DFT results

## bare Ru(0001) versus amorphous SiO2 with 4.1 OH per nm², initial uptake of (benzene)(1,3-cyclohexadiene)ruthenium after the inhibitor (dimethylamino)trimethylsilane (100 Pa; a layer with a one-molecule gap in each cell wherever it stays), precursor at 10 Pa
transition-state theory on rev-vdW-DF2//r2SCAN+rVV10 (no better than guessing on published processes) results
remark: this method missed its lab check on sticking probabilities; first steps on ideal surfaces, not a film's selectivity; one patch of a glass that a learned potential made; the limits are for a further step that takes 1 s or no time; the slab has a lower form; this approach missed its lab check on selectivity; uptake on Ru(0001) may be too high; uptake on SiO2 is rough
lower limit of log10 of the uptake rate on Ru(0001) over that on SiO2 (150 °C): 16.1
lower limit of log10 of the uptake rate on Ru(0001) over that on SiO2 (250 °C): 14.1
upper limit of log10 of the uptake rate on Ru(0001) over that on SiO2 (150 °C): 22.7
upper limit of log10 of the uptake rate on Ru(0001) over that on SiO2 (250 °C): 22.0